DFT results

| Crystal | Symmetry | Case | Theory | Remark | Hole mass (harmonic mean over directions) [m_e] |
|---|---|---|---|---|---|
| N2O | Pnma, #62 | P = 4 GPa | GLLB-SC | doubtful | 3.936 |